Crystal  Space group  Case  Functional  Remark  Result
4H-polytype SiC(11-20) otherwise covered by H  -  reaction H2(g) + Cl* → H* + HCl(g) (exchange with a surface group; the two bonds swap partners) at a surface Si atom, neighbouring C atom carrying H, lateral cell area 1.07 nm²  r²SCAN+rVV10  -  ZPE correction to the activation barrier, relative to the adsorbed state 0.07 eV; ZPE(TS) − ZPE(separated reactants) 0.12 eV; zero-point vibrational contribution to ΔE_ads in the pre-reaction state 0.05 eV; change in zero-point energy from the separated reactants to the separated products 0.09 eV
gas-phase dissociative ionization e⁻ + GaH2(SMe) → GaH2⁺ + SMe + 2 e⁻  -  -  PBE0-D3(BJ)//ωB97X-D3(BJ)  not checked against measurements  0 K thermochemical threshold energy 10.53 eV
gaseous SiF(SH)  -  name: fluoro(sulfanyl)silicon  binary-encounter-Bethe (BEB) theory on Hartree-Fock orbitals with an ωB97M-V threshold  not checked against measurements  Maxwell-averaged electron ionisation rate coefficient ⟨σv⟩ at Te = 2 eV 2.8e-16 m³/s; Maxwell-averaged electron ionisation rate coefficient ⟨σv⟩ at Te = 3 eV 2.1e-15 m³/s; Maxwell-averaged electron ionisation rate coefficient ⟨σv⟩ at Te = 5 eV 1.2e-14 m³/s; Maxwell-averaged electron ionisation rate coefficient ⟨σv⟩ at Te = 10 eV 5.9e-14 m³/s
decomposition of adsorbed MoO(NH₃)Cl₂ to adsorbed MoOCl₂ and NH₃ over the Mo/N-terminated (001) surface of β-Mo₂N  -  -  r²SCAN+rVV10//rev-vdW-DF2  this method puts whole depositions too far uphill; the program warned about an electronic state  surface reaction energy ΔE, each adsorbate in its own cell 0.03 eV
pristine a-InGaZnO₄ after substitution of S for 6.0 O/nm²  -  reaction O(surface) + 1/2 S2(g) → S(surface) + 1/2 O2(g), 1.16 nm² supercell  HSE06//r²SCAN+rVV10  not checked against measurements; a rebuilt layer, which a real surface needn't reach; one patch of a glass that a learned potential made  ΔEr averaged over coverage from 0 to this value 0.57 eV
zirconium tin sulfide (Zr₅Sn₃S)  P6₃/mcm  geometry optimized at the r²SCAN level  PBEsol + Boltzmann transport with a constant mean free path  the same calculation in r2SCAN missed its lab check; a component's sign depends on the scattering that is assumed; so anisotropic that a polycrystal's value can lie far from the mean  weak-field ordinary Hall coefficient at 295 K with the magnetic field along the a axis -1.13 ×10⁻¹⁰ m³/C; initial slope dρ_H/dB of the ordinary Hall resistivity at 295 K for B ∥ c (negative if electron-like) 0.658 ×10⁻¹⁰ m³/C; direction-averaged initial slope dρ_H/dB of the ordinary Hall resistivity at 295 K (negative if electron-like) -0.534 ×10⁻¹⁰ m³/C
Ru(CH2CHCHCH2) adsorbed on Ru(10-11)  -  -  rev-vdW-DF2  -  shortest bond from adsorbate Ru to surface Ru 2.40 Å; closest C(ads)–Ru(surf) contact 2.17 Å; longest carbon-carbon bond length in the adsorbate 1.45 Å; d(Ru–C) in the adsorbate 2.12 Å
N vacancy near the Si₃N₄/Al₀.₂₅Ga₀.₇₅N interface, polar faces of Al₀.₂₅Ga₀.₇₅N  -  1.4 Å into the Al0.25Ga0.75N from interface 1, the metal face, (0001), of Al0.25Ga0.75N against Si3N4, total charge +2, reaction: H in the N vacancy → the vacancy + H on a nearby anion  r²SCAN + transition-state theory with a kT/h prefactor  one path at one site in one model; not checked against measurements  log10(kf/s⁻¹) with zero-point energy correction at 125 °C -15.5; log10(kf/s⁻¹) with zero-point energy correction at 400 °C -3.7
the gas-phase dissociation GaH2(NHMe) → GaH2 + NHMe  -  -  B2GP-PLYP-D3(BJ)//ωB97X-D3(BJ)  not checked against measurements  ΔE_diss(0 K) 3.74 eV
W(110)/amorphous HfO₂/W(110) stack  -  O atom (bonded to 1 W at 1.98 Å and 3 Hf at 2.16 to 2.55 Å; 2.2 Å into the amorphous HfO2 from the electrode's outer plane) in a stack  PBEsol ΔSCF on r²SCAN geometries  atoms' shifts narrowly missed their lab check; one small model of the interface; the stack has a lower, rebuilt form; the shift's zero is unsure by a few tenths of an eV  core-level shift (CLS) of O 1s from its mean binding energy in amorphous HfO₂ between 3 and 5.5 Å from the metal -0.03 eV; O 1s binding energy shift due to initial-state effects, relative to the mean over O atoms in the amorphous HfO₂ lying 3 to 5.5 Å from the metal 0.34 eV; O 1s binding-energy shift due to final-state effects (reference: average line in amorphous HfO₂, 3 to 5.5 Å from the metal) -0.37 eV
amorphous 3:1:1 indium-gallium-zinc oxide  -  In atom (bonded to 6 O; 4.00 Å from the defect) at an O vacancy (charge 0; the missing O was bonded to 3 In and 1 Ga; nearest metals In at 2.1 Å, In at 2.1 Å, Ga at 2.2 Å, In at 2.4 Å and In at 2.6 Å)  HSE06 on r²SCAN geometries  such values missed their lab check, which had only other elements; a learned potential made the glass; it may ionize in a larger cell  ¹¹⁵In quadrupolar coupling constant C_Q 268 MHz
beta-Si3N4  P63/m  Au on Si's site, charge +1, spin 1, about C1 symmetry, nucleus: N with 2 Si at 1.69 to 1.70 Å and 1 Au at 2.14 Å, 3.14 Å from the atom with the most spin  HSE06  -  p-orbital spin population in the atom's PAW sphere 0.296 electrons
the aqueous reaction Si(CH3)3(OSiH3) + HCl → SiCl(CH3)3 + SiH3(OH)  -  undissociated molecules at 1 mol/L in pure water, no explicit solvent  LC-ωPBE-D3(BJ)/SMD//B3LYP-D4  checked against only a few measurements  ΔG_rxn at 25 °C -6.1 kJ mol⁻¹
vacancy-compensated Ca-doped Pca2₁ HfO₂, Ca on 9.38% of cation sites and vacancies on 4.69% of O sites  -  fully relaxed, single Hf₂₉Ca₃O₆₁ SQS  HSE06  not checked against measurements; the polar phase is strongly distorted; a more distorted form of the stress-free polar phase is lower  average high-frequency dielectric constant ε∞ 4.24
Cu(111) (clean surface)  -  reaction imidazole → C3H3N2* + H* (by C-H scission), surface cell area 0.88 nm²  r²SCAN+rVV10  this method missed its lab check on barriers  barrier height measured from the adsorbed state 1.08 eV; ETS relative to the separated reactants 0.05 eV
2H-aluminium nitride  -  Sn atom occupying an Al lattice site, charge +1, atom: Al with 4 N at 1.87 to 1.91 Å, 3.1 Å from the defect  r²SCAN  -  ground-state q_Bader(Al) 2.40 e; Bader charge difference Δq of Al (defective minus pristine crystal) 0.00 e
PtF4 adsorbed on Si-terminated PtSi(011) (axes b < a < c)  -  -  optB88-vdW//rev-vdW-DF2  the same calculation in rev-vdW-DF2 missed its lab check on binding energies  Gibbs adsorption energy within the harmonic approximation at 200 °C and 10 Pa -4.34 eV; Gibbs adsorption energy within the harmonic approximation at 300 °C and 10 Pa -4.08 eV; Gibbs adsorption energy within the harmonic approximation at 400 °C and 10 Pa -3.83 eV
Ni adatom on a free-standing 1H-NbS₂ monolayer with a V_S2 column vacancy (top and bottom S of the same column missing)  -  relaxed adsorbed position, 46 atoms per periodic cell of the sheet  rev-vdW-DF2  -  work function Φ from the vacuum level on the atom's side 6.01 eV
InN(0001)-(2×2)-In_ad, clean surface  -  reaction H2O(g) → OH* + H* (dissociative adsorption; OH goes to the In rest atom and H to the In adatom) at an adatom and the nearest rest atom (bare In and bare In), 1.30 nm² supercell  r²SCAN+rVV10  -  ZPE correction to the activation barrier, relative to the adsorbed state -0.19 eV; ZPE(TS) − ZPE(separated reactants) -0.10 eV; zero-point vibrational contribution to ΔE_ads in the pre-reaction state 0.09 eV; change in zero-point energy from the separated reactants to the product -0.05 eV
bare anatase TiO₂(101)  -  top Ti atom (originally bonded to 5 O) carrying 4 hfac (the surface has 4 H on its O atoms), 1.55 nm² supercell  r²SCAN+rVV10  a state may be metastable; crowded by its periodic images  Bader net atomic charge (NAC) of Ti 2.38 e; total Bader charge of the ligands -2.72 e; Δz(Ti), outward positive 2.90 Å; minimum Ti-surface bond length 1.86 Å; CN of Ti to the surface (remaining bonds, excluding ligands) 1
a-Al₂O₃ with a surface OH coverage of 7.2 per nm²  -  reaction O-H* + WCl5 → O-WCl4* + HCl at a full inhibitor layer of (dimethylamino)trimethylsilane (bound by SiMe3(NMe2) + H* → SiC3H9* + C2H7N; 2.7 per nm²), less one molecule per cell,, surface cell area 1.11 nm²  r²SCAN+rVV10  not checked against measurements; an unconfirmed saddle; one patch of a glass that a learned potential made; the slab has a lower form  ETS relative to the separated reactants -1.27 eV; barrier height measured from the adsorbed state 0.33 eV; ΔETS, inhibited minus uninhibited surface, each at its best site 0.14 eV
[Co(NH₃)₅(H₂O)]^2+ + NH₃ <=> [Co(NH₃)₆]^2+ + H₂O (aqueous)  -  -  r²SCAN-D4/SMD//B3LYP-D4 with no outer waters  the same calculation in ωB97M-V/SMD missed its lab check; the method's mean absolute error on like measurements is 8.8 log units  log10 of the association constant at 25 °C 1.7
Me-amd adsorbed on Co/Si-terminated CoSi(100)  -  Me-amd: N,N'-dimethylacetamidinate  RPBE//rev-vdW-DF2  the same calculation in rev-vdW-DF2 missed its lab check  formation energy relative to CH₄(g), NH₃(g) and H₂(g) 4.35 eV
pair of neutral N and Mg atoms in vacuum  -  lowest state identified, atoms colliding head-on, vs. initial relative kinetic energy  scalar-relativistic MP2  not checked against measurements  closest-approach distance at 3000 eV 0.1601 Å